HSE run on Zr6PdSn2 in P31m, In substituting for Sn, 1 in 6 finished: substitution energy = 0.81 eV